Calculated properties

## TiRh3Ge2 in P63/mmc
DFT-r2SCAN results
ε_1 at 633 nm: 17
dielectric loss factor ε″ at 633 nm wavelength: 27

## Rb3La2SmTe6 in C2/m
r²SCAN+rVV10 results
cell volume per atom: 40 A^3/atom

## KGaHfCl6 in P-31c
r²SCAN+rVV10 shifted to the HSE06 gap results
ordinary refractive index at 589 nm: 1.91
refractive index at 589 nm for light polarized along c: 1.87

## LaAg12 in I4/mmm
DFT-r2SCAN results
plasma frequency: 4.25 eV
rms electron group velocity at E_F: 6.48 ×10⁵ m/s
product of electrical resistivity ρ and carrier mean free path λ: 18.8 ×10⁻¹⁶ Ω m²
smallest intraband plasma frequency: 3.48 eV
maximum plasma frequency: 4.59 eV
resistivity × MFP along the best axis: 16.5 ×10⁻¹⁶ Ω m²

## TaNbCAs in P6_3mc
DFT-r2SCAN results
⟨V_Bader⟩(Ta): 12.4 Å^3
⟨V_Bader⟩(Nb): 12.6 Å^3
⟨V_Bader⟩(C): 11.9 Å^3
⟨V_Bader⟩(As): 20.3 Å^3

## YIrF6 in R-3
r²SCAN shifted to the HSE06 gap results
ordinary refractive index at 589 nm: 1.57
refractive index at 589 nm for light polarized along c: 1.59

## Rb3Au2I in I4/mmm
DFT-r2SCAN results
average partial charge on rubidium by Bader partitioning: 0.81 e
average partial charge on gold by Bader partitioning: -0.81 e
average partial charge on iodine by Bader partitioning: -0.81 e

## SrAg2MgCl6 in R3
r²SCAN+rVV10 results
average partial charge on silver by Bader partitioning: 0.61 e
average partial charge on strontium by Bader partitioning: 1.63 e
average partial charge on magnesium by Bader partitioning: 1.74 e
average partial charge on chlorine by Bader partitioning: -0.77 e

## C14H8O3 in P21212
r²SCAN+rVV10 shifted to the HSE06 gap results
long-wavelength index of refraction: 1.89
high-frequency relative permittivity: 3.58
RI at 589 nm: 1.97
birefringence in the long-wavelength limit: 0.391
optical birefringence at 589 nm: 0.455
V-number: 15

## Sr2ZnBi2 in Cmc2_1
r²SCAN+rVV10 results
K/G: 1.75
speed of sound (longitudinal): 2.99 km/s
transverse sound velocity: 1.70 km/s
Debye-averaged speed of sound: 1.89 km/s
Debye characteristic temperature: 175 K
κ_min: 0.34 W m-1 K-1

## MgSO3·6H2O in R3
r²SCAN+rVV10 results
electron effective mass m*: 0.91 m_e

## MgPt6Cu in Fm-3m
DFT-r2SCAN results
formation energy: -0.4 eV/atom

## Cs2Ce2S5 in Cmce
r²SCAN+rVV10 results
K/G: 2.22
speed of sound (longitudinal): 3.88 km/s
transverse sound velocity: 2.06 km/s
Debye-averaged speed of sound: 2.30 km/s
Debye characteristic temperature: 226 K
κ_min: 0.48 W m-1 K-1

## Mg3Mn4S8 in C2/m
DFT-r2SCAN results
N(E_F): 0.17 per eV per atom

## LaScAgIn in F-43m
DFT-r2SCAN results
volume-normalised absorption cross-section of a small spherical particle in water over 400–700 nm: 16 μm²/μm³
volume-normalised absorption cross-section of a small spherical particle in water over 700–1350 nm: 6.6 μm²/μm³

## Ag2Au2Sn in P4/mbm
DFT-r2SCAN results
plasma frequency: 6.25 eV
rms electron group velocity at E_F: 10.1 ×10⁵ m/s
product of electrical resistivity ρ and carrier mean free path λ: 13.4 ×10⁻¹⁶ Ω m²
smallest intraband plasma frequency: 6.10 eV
maximum plasma frequency: 6.33 eV
resistivity × MFP along the best axis: 13.3 ×10⁻¹⁶ Ω m²